First-principles data

Ga2Ge2S5 (space group Pna21, No. 33) by r2SCAN => magnetization M 0.00 μ_B/atom
KGe4Nb16Te16 (space group P4/m) by r²SCAN+rVV10 => magnetization M 0.00 μ_B/atom
PbCdTeO6 (space group P-31c, No. 163) by r2SCAN => magnetization M 0.00 μ_B/atom
ordered Y2PtBr0.5Cl0.5 (space group P4/mmm, No. 123) by PBEsol => magnetization M 0.00 μ_B/atom